compound, symmetry, system, method, result
Ir₂La₂P₃Pt₂, I-4m2, Ir-193 Mossbauer data, DFT-r2SCAN, Ir IS vs. Ir metal -0.66 mm/s
Ba2SrIr, Immm, 193Ir Mössbauer spectrum, r²SCAN+rVV10, Ir IS vs. Ir metal 3.03 mm/s
In₅Ir₂Mg₄, P2/m, Ir-193 Mossbauer data, DFT-r2SCAN, Ir IS vs. Ir metal -0.21 mm/s
IrS₆Sb₃, P2₁/m, Ir-193 Mossbauer data, r²SCAN+rVV10, Ir IS vs. Ir metal -0.72 mm/s
CuIrNSr₂, P4/mmm, Ir-193 Mossbauer data, DFT-r2SCAN, Ir IS vs. Ir metal 1.59 mm/s
Ir₄YZn₈, I4/mmm, Ir-193 Mossbauer data, DFT-r2SCAN, Ir IS vs. Ir metal -0.32 mm/s
Ga₃IrLa₈, P6₃mc, Ir-193 Mossbauer data, DFT-r2SCAN, Ir IS vs. Ir metal 2.76 mm/s
IrRh₄Sb₃Sr₂, P-4m2, Ir-193 Mossbauer data, DFT-r2SCAN, Ir IS vs. Ir metal 0.56 mm/s
EuIrOsSi₂, I-4m2, Ir-193 Mossbauer data, DFT-r2SCAN, Ir IS vs. Ir metal 0.00 mm/s
Ir₂La₂Mn, Immm, Ir-193 Mossbauer data, DFT-r2SCAN, Ir IS vs. Ir metal 1.84 mm/s
InIr₂Zn, Fm-3m, Ir-193 Mossbauer data, DFT-r2SCAN, Ir IS vs. Ir metal -1.54 mm/s; Ir quadrupole splitting 0.00 mm/s
CuIrLa₂Pd, P4/nmm, Ir-193 Mossbauer data, DFT-r2SCAN, Ir IS vs. Ir metal 3.56 mm/s